DFT results

| Formula | System | Theory | Remark | Result |
|---|---|---|---|---|
| AsH3 adsorbed on hydroxylated wurtzite ZnO(0001), with 5.6 bridging OH per nm² | coverage 0.92 per nm², intact | r2SCAN+rVV10 | not checked against measurements; the slab has an unscreened polarization field | adsorption energy (negative if bound) -0.42 eV |
| CH$_{4}$_ad on the CoSi(100) facet terminated by both Co and Si and already bearing CH$_{3}$ at a surface density of 6.8 nm⁻² | slab cell with a surface area of 1.17 nm² | optB88-vdW//rev-vdW-DF2 | the same calculation in rev-vdW-DF2 missed its lab check on clean surfaces | adsorption energy (negative if bound) -0.24 eV; change in adsorption energy from the clean surface (positive if weaker) 0.00 eV |
| acetic acid adsorbed on bare anatase TiO2(001) | not dissociated, surface concentration 0.78E14 cm-2 | rev-vdW-DF2//r2SCAN+rVV10 | the real surface's reconstruction is left out; the surface is metastable, as it has a lower form; at best metastable, as a reacted form is lower in r2SCAN+rVV10; a bond of the surface opens | adsorption energy (negative if bound) -1.86 eV |
| SiMe3Cl adsorbed on GaN(0001), with three F for every four top Ga atoms | coverage 0.95 per nm², intact | r2SCAN+rVV10 in VASP | not checked against measurements; the slab has an unscreened polarization field; at best metastable, as a reacted form is lower in r2SCAN+rVV10; a bond of the surface opens | adsorption energy (negative if bound) -1.33 eV |
| N$_{2}$O* on bixbyite Y$_{2}$O$_{3}$(111) fluorinated with 3.1 bridging F per nm² | not dissociated, surface concentration 0.52E14 cm-2 | r2SCAN+rVV10 | not checked against measurements | adsorption energy (negative if bound) -0.46 eV |
| SiH4 adsorbed on Si-terminated TaSi2(10-12) precovered with 7.9 CH3O per nm² | 1.53 nm² cell | rev-vdW-DF2 | this method missed its lab check on clean surfaces; the surface itself rearranges; the layer rearranges into a lower form than its reference; an adsorbed state may be short-lived; it may split as it lands; the layer has a lower arrangement that the search missed; the search may have missed a lower arrangement of the layer; may include a further rebuilding of the surface | adsorption energy (negative if bound) -0.20 eV |
| Si2H6 adsorbed on Ru(0001) precovered with 3.1 Me-amd per nm² | 1.59 nm² cell, Me-amd: N,N'-dimethylacetamidinate | RPBE//rev-vdW-DF2 | the same calculation in rev-vdW-DF2 missed its lab check on clean surfaces; an adsorbed state may be short-lived; only a state on top of the layer, and a chemisorbed one may have been missed; it may split as it lands | adsorption energy (negative if bound) 0.24 eV |
| CH3 adsorbed on Si-terminated NbSi2(10-12) precovered with 6.5 Br per nm² | 1.53 nm² cell | rev-vdW-DF2 | this method missed its lab check on clean surfaces; the surface itself rearranges | adsorption energy (negative if bound) -2.07 eV; change in adsorption energy from the clean surface (positive if weaker) 0.49 eV |
| N$_{2}$H$_{4}$(ads) on I-precovered Mo(321) with an I areal density of 5.4 × 10^14 cm⁻² | slab cell with a surface area of 1.11 nm² | optB88-vdW//rev-vdW-DF2 | the same calculation in rev-vdW-DF2 missed its lab check on clean surfaces | adsorption energy (negative if bound) -1.30 eV; change in adsorption energy from the clean surface (positive if weaker) 0.55 eV |
| benzene adsorbed on bare monoclinic HfO2(-111) | not dissociated, surface concentration 0.76E14 cm-2 | r2SCAN+rVV10 | - | adsorption energy (negative if bound) -0.93 eV |
| MgCp2 adsorbed on bare Cu (100) | not dissociated, surface concentration 0.99E14 cm-2 | r2SCAN+rVV10 | this method missed its lab check; at best metastable, as a reacted form is lower in r2SCAN+rVV10 | adsorption energy (negative if bound) -1.07 eV |
| Ru(EtCp)2 adsorbed on bare NiSi(010), in the setting Pnma, whose b is the shortest axis | not dissociated, surface concentration 0.44E14 cm-2 | rev-vdW-DF2 | not checked against measurements; partly dissociated, with a bond stretched by over 18%; the thin slab distorts; the surface is metastable, as it has a lower form | adsorption energy (negative if bound) -2.33 eV |
| CuI on CH$_{3}$-covered, Al-terminated θ-CuAl$_{2}$(001) (CH$_{3}$ coverage 6.8 nm⁻²) | slab cell with a surface area of 1.46 nm² | r2SCAN+rVV10//rev-vdW-DF2 | the same calculation in rev-vdW-DF2 missed its lab check on clean surfaces; the surface itself rearranges; the layer rearranges into a higher form than its reference, and a lower one may exist | adsorption energy (negative if bound) -3.19 eV; change in adsorption energy from the clean surface (positive if weaker) 0.32 eV |
| MoO2Cl2 adsorbed on 4H-SiC(000-1), with one H on each top C atom | coverage 1.02 per nm², intact | r2SCAN+rVV10 in VASP | not checked against measurements; the gap nearly closes, so it's sensitive to the cell and method | adsorption energy (negative if bound) -0.39 eV |
| SiMe3(NHSiMe3) adsorbed on Si0.5Ge0.5(100)-(2×1), with one Cl on each dimer atom | not dissociated, surface concentration 0.82E14 cm-2 | r2SCAN+rVV10 | not checked against measurements; one random arrangement of the alloy | adsorption energy (negative if bound) -0.50 eV |
| SiH2I2 adsorbed on Si-terminated tetragonal MoSi2(112) precovered with 2.4 (CH3)3CN per nm² | 1.65 nm² cell | rev-vdW-DF2 | this method missed its lab check on clean surfaces | adsorption energy (negative if bound) -0.43 eV |